DFT results

TASK predicts that an O3≡Si• dangling bond near the SiO₂/Si(001) interface (distance from interface 1 into the amorphous SiO₂: 3.1 Å) (remark: one site in one model; shallow levels aren't counted) has a most stable charge state over the full Si bandgap of 0.00 e.